Compound	System	Functional	Remark	Result
amorphous Si3N4 with 4.3 NH2 and 4.3 NH per nm², carrying the product of RuO4 → RuO4* (with new covalent bonds)	reaction RuO2(μ-O)2* + H2 → (RuO2(μ-O)2·H2)* (with its H-H bond parted), 1.16 nm² periodic slab model	r²SCAN+rVV10	one patch of a glass that a learned potential made; the precursor's own reaction is doubtful; the slab has a lower form	H-O distance at the transition state (a bond that the reaction forms, shorter of two) 1.44 Å; H-O distance at the transition state (a bond that the reaction forms, longer of two) 1.93 Å; H-H separation in the transition state, bond broken in the reaction 0.83 Å; lower bound on the imaginary frequency of the transition state 838 cm-1; ZPE(TS) − ZPE(separated reactants) 0.08 eV
low-cristobalite SiO$_2$(101) with 4.9 single silanol groups per square nanometre	reaction O-H* + SiMe3(OMe) + H2O → O-SiMe3* + MeOH + H2O (first ligand exchange), 1.63 nm² simulation cell	r²SCAN+rVV10	-	TS bond distance H-O, shorter of the two bonds formed in the reaction 1.00 Å; TS bond distance H-O, longer of the two bonds formed in the reaction 1.00 Å; transition-state interatomic distance of the Si–O bond made in the reaction 1.89 Å; TS bond length of the shorter of the two O–H bonds that are cleaved 1.59 Å; R(O-H) in the transition-state geometry, longer of the two bonds broken 1.64 Å; TS bond length of the Si–O bond that is cleaved 1.97 Å
amorphous HfO2 with 6.7 OH per nm²	reaction C3H7O* → C3H6 + O* + H* at a full inhibitor layer of isopropanol (bound by iPrOH + OH* → C3H7O* + H2O; 5.0 per nm²), 1.19 nm² cell	r²SCAN+rVV10	one patch of a glass that a learned potential made	d$_{TS}$(H–O) of the bond formed in the reaction 1.33 Å; d$_{TS}$(O–C) of the bond cleaved in the reaction 2.21 Å; d$_{TS}$(C–H) of the bond cleaved in the reaction 1.28 Å; lower bound on the imaginary frequency of the transition state 833 cm-1
amorphous Ta$_2$O$_5$ with 4.7 OH/nm²	reaction C4H9S* → C4H8 + S* + H* at a full inhibitor layer of butanethiol (bound by BuSH + OH* → C4H9S* + H2O; 3.1 per nm²), 1.27 nm² periodic slab model	r²SCAN+rVV10	one patch of a glass that a learned potential made; the slab has a lower form	d$_{TS}$(H–O) of the bond formed in the reaction 1.26 Å; d$_{TS}$(S–C) of the bond cleaved in the reaction 2.58 Å; d$_{TS}$(C–H) of the bond cleaved in the reaction 1.36 Å; lower bound on the imaginary frequency of the transition state 1014 cm-1; ZPE correction to the barrier -0.19 eV
amorphous Al$_2$O$_3$ with 7.2 OH/nm²	reaction BuCCH → C6H9* + H* (by C-H scission; BuCCH = 1-hexyne), 1.11 nm² periodic slab model	r²SCAN+rVV10	one patch of a glass that a learned potential made; the slab has a lower form	d$_{TS}$(H–O) of the bond formed in the reaction 1.17 Å; d$_{TS}$(C–Al) of the bond formed in the reaction 2.09 Å; d$_{TS}$(C–H) of the bond cleaved in the reaction 1.43 Å; lower bound on the imaginary frequency of the transition state 750 cm-1
AlN(10-10) fully covered by NH$_2$ on the top Al sites and H on the top N sites, one per site	reaction N-AlMe(OiPr)* + H → N-AlMe* + iPrOH (ligand's removal by a hydrogen atom; following N-H* + AlMe2(OiPr) → N-AlMe(OiPr)* + CH4; the grafted Al is bonded to one N and one NH2 of the surface), 0.93 nm² simulation cell	r²SCAN+rVV10	-	transition-state interatomic distance of the H–O bond made in the reaction 1.18 Å; TS bond length of the Al–O bond that is cleaved 1.85 Å; lower bound on the imaginary frequency of the transition state 949 cm-1
amorphous TiO2 with 4.1 OH per nm²	reaction OH* + EtOH → OEt* + H2O (EtOH = ethanol), 1.46 nm² cell	r²SCAN+rVV10	one patch of a glass that a learned potential made; the saddle may be that of another motion	d$_{TS}$(H–O) of the bond formed in the reaction 0.97 Å; d$_{TS}$(Ti–O) of the bond formed in the reaction 1.77 Å; d$_{TS}$(O–H) of the bond cleaved in the reaction 4.64 Å; d$_{TS}$(Ti–O) of the bond cleaved in the reaction 2.24 Å; lower bound on the imaginary frequency of the transition state 132 cm-1; ZPE(TS) − ZPE(separated reactants) 0.06 eV
bare Ru(0001)	reaction C2H5O* + H2O → EtOH + OH* at a full inhibitor layer of ethanol (bound by EtOH → C2H5O* + ½ H2; 5.7 per nm²), 1.57 nm² cell	r²SCAN+rVV10	-	d$_{TS}$(H–O) of the bond formed in the reaction 1.28 Å; d$_{TS}$(O–H) of the bond cleaved in the reaction 1.14 Å; d$_{TS}$(O–Ru) of the bond cleaved in the reaction 2.10 Å; lower bound on the imaginary frequency of the transition state 94 cm-1; ZPE(TS) − ZPE(separated reactants) 0.03 eV
Cu2O(100) with 5.6 bridging OH per nm² (a model of copper's native oxide)	reaction O-H* + Hf(MeCp)2Me(OMe) → O-Hf(MeCp)2Me* + MeOH (Hf(MeCp)2Me(OMe) = methoxo(methyl)bis(methylcyclopentadienyl)hafnium), 1.43 nm² cell	r²SCAN+rVV10	-	d$_{TS}$(H–O) of the bond formed in the reaction 1.17 Å; d$_{TS}$(Hf–O) of the bond formed in the reaction 2.28 Å; d$_{TS}$(O–H) of the bond cleaved in the reaction 1.24 Å; d$_{TS}$(Hf–O) of the bond cleaved in the reaction 2.20 Å; lower bound on the imaginary frequency of the transition state 724 cm-1; ZPE(TS) − ZPE(separated reactants) -0.03 eV
TiN(111) with θ(O) = 1 at the next N sites and θ(H) = 1/3 on top of the O	reaction butanal → C4H7O* + H* (by C-H scission), 0.93 nm² periodic slab model	r²SCAN+rVV10	-	d$_{TS}$(H–O) of the bond formed in the reaction 1.11 Å; d$_{TS}$(C–O) of the bond formed in the reaction 1.50 Å; d$_{TS}$(C–H) of the bond cleaved in the reaction 1.67 Å; lower bound on the imaginary frequency of the transition state 465 cm-1
monoclinic ZrO$_2$(-111), hydroxylated (4.5 bridging OH per nm²)	reaction C6H11O* + H* → C6H12O at a full inhibitor layer of 3-hexyne (bound by hexyne + H* → C6H11*; 3.0 per nm²), 1.33 nm² periodic slab model	r²SCAN+rVV10	-	d$_{TS}$(H–O) of the bond formed in the reaction 1.16 Å; d$_{TS}$(O–H) of the bond cleaved in the reaction 1.37 Å; d$_{TS}$(C–Zr) of the bond cleaved in the reaction 3.27 Å; d$_{TS}$(O–Zr) of the bond cleaved in the reaction 2.56 Å; lower bound on the imaginary frequency of the transition state 847 cm-1; ZPE correction to the barrier -0.11 eV
(2×1)-O/Mo(110) with 1/2 ML of O at 3-fold sites	reaction H2O → OH* + H* (dissociative adsorption), 1.12 nm² simulation cell	r²SCAN+rVV10	-	TS bond length of the H–O bond that is cleaved 1.18 Å; lower bound on the imaginary frequency of the transition state 976 cm-1
amorphous WO$_3$ with an OH density of 4.1 nm⁻², as a model of native W oxide	reaction Ru(C6H6)(chd) → C12H13Ru* + H* (by C-H scission; Ru(C6H6)(chd) = (benzene)(1,3-cyclohexadiene)ruthenium), 1.46 nm² periodic slab model	r²SCAN+rVV10	one patch of a glass that a learned potential made	d$_{TS}$(H–O) of the bond formed in the reaction 1.21 Å; d$_{TS}$(C–W) of the bond formed in the reaction 2.13 Å; d$_{TS}$(C–H) of the bond cleaved in the reaction 1.39 Å; lower bound on the imaginary frequency of the transition state 1153 cm-1